rev-vdW-DF2 gives a parallel-oriented bilayer of MgBr2 undergoing interlayer sliding from AbC AbC to AbC BcA order (site order: bottom to top, uppercase = anion) (remark: not checked against measurements) a lattice constant (fixed at the lone layer's) of 3.833 Å. LDA on r²SCAN+rVV10 geometries gives a shorted capacitor of wurtzite AlN (0001) between Pt(111) electrodes (8 cation planes thick, fcc Pt strained to fit the film, abrupt single-domain model, with 1 N removed and 1 O added for each outermost cation at its top interface) (remark: not checked against measurements; an electrode reconstructed; such voltages were far off in lab checks, mostly with the wrong sign) a built-in voltage (top electron barrier minus bottom, at zero displacement field) of -1.58 V. RPBE//rev-vdW-DF2 predicts that the reaction Mo(N(CH3)2)4(g) + 32/13 BH3(g) → Mo(s) + 32/13 BH2N(CH3)2(g) + 8/13 HN(CH3)2(g) + 6/13 N2(g) + 24/13 CH4(g) (remark: this method missed its lab check, putting depositions too far uphill) has an electronic reaction energy of -7.08 eV, a reaction free energy with each gas at 1 bar (200 °C) of -8.10 eV, a reaction free energy with each gas at 1 bar (300 °C) of -8.35 eV and a reaction free energy with each gas at 1 bar (400 °C) of -8.59 eV. r2SCAN predicts that an isolated 1.38 nm thick (010) slab of palladium monosilicide (PdSi) (space group #62) (8 atomic layers thick, [001] transport direction, T = 300 K) (remark: not checked against measurements) has a ballistic conductance per width (Fermi level shifted by -0.2 eV) of 4.81 G₀/nm, a ballistic conductance per width (Fermi level shifted by -0.1 eV) of 5.42 G₀/nm, a ballistic conductance per width (Fermi level shifted by +0.1 eV) of 6.21 G₀/nm and a ballistic conductance per width (Fermi level shifted by +0.2 eV) of 6.78 G₀/nm. r²SCAN on r²SCAN+rVV10 geometries gives a Cl atom (in Cl2OW; bonded to W) of reacted WOCl4 (split into Cl2OW (on Al and O) and 2 × Cl (on Al)) on bare α-Al2O3(0001) (coverage 0.73 per nm²) (remark: other products may be lower; less sure, as electrons probably drifted into a level that the hole pulls down) a Bader charge of Cl (with the core hole, counting its charge) of 0.15 e and an adsorbate's gain of Bader electrons with the core hole (which overstates the charge transfer) of 0.30. optB88-vdW//rev-vdW-DF2 predicts that C–SiH2 bond scission in cyclo[C(CH3)(SiH2)CHCHCHCH]* giving (MeCp)* + SiH2* on Si-terminated ZrSi2(021) (lattice axes c < a < b) (remark: not checked against measurements) has a reaction energy (each species adsorbed separately) of -0.42 eV. r²SCAN+rVV10 with HSE06 band edges predicts that Ba at the Sb position in rhombohedral antimony telluride (remark: this method missed its lab check) has a highest stable charge of 0.00 e and a lowest stable charge of -1 e. HISS gives a C vacancy near the interface of SiO2 on the polar faces of 4H-SiC (model 3) (5.8 Å into 4H-SiC from interface 2 (C face, (000-1), 4H-SiC/SiO2), site bonded to 4 Si) (remark: one site in one model; a metastable level in HSE06; the same calculation in HSE06 missed its lab check) a transition level above valence band of 4H-SiC (0/-1) of 3.25 eV and a transition level above valence band of 4H-SiC (-1/-2) of 3.18 eV. r2SCAN predicts that a Ga atom (bonded to 4 O; 2.73 Å from the defect) at interstitial H (charge -1; as a hydroxyl; nearest metals Ga at 2.4 Å, Ga at 2.5 Å, Ga at 2.7 Å, Ga at 2.7 Å and Ga at 2.8 Å) in glassy Ga2O3 (remark: such values missed their lab check; a learned potential made the glass; metals trap two of the electrons) has a quadrupole coupling C_Q of ⁷¹Ga of 24.5 MHz and a field-gradient asymmetry η of 0.33. harmonic transition-state theory on RPBE//rev-vdW-DF2 predicts that the dissociation of adsorbed CH3OH into adsorbed CH3O and H on CH3-precovered Ru(0001) (5.9 CH3 per nm²) (slab cell with a surface area of 1.02 nm²) has a log10 of the backward rate constant in s⁻¹ (300 °C, per site at unit coverages) of 4.8. HSE06 predicts that Pt at the Hf position in HZO (HfZrO4) (space group #7) (ferroelectric orthorhombic phase with alternating (001) planes of Hf and Zr, q = +1, S = 1/2, near-C1 symmetry) has a net spin on all the Hf atoms of 0.00 electrons, a net spin on all the O atoms of 0.73 electrons, a net spin on all the Pt atoms of 0.28 electrons and a net spin on all the Zr atoms of -0.01 electrons. PBEsol gives the band of the symmetric Si-N stretch of N bonded to Hf and two Si (one mode per cell) at the reacting site after the step N-HfCl(NH2)2* + NH3 → N-Hf(NH2)3* + HCl (earlier: HfCl4 binds at N-H and loses Cl as HCl, then NH3 replaces the grafted group's Cl with NH2, releasing HCl (twice)) on β-Si3N4(0001) with 6.0 NH2/nm² and 6.0 NH/nm² (1.5 nm² per periodic cell) (remark: not checked against measurements; the product may have lower forms; less sure, as it couples to atoms that were held; rough, from few k-points) an infrared intensity (per cell, summed over both in-plane directions) of 300 km/mol.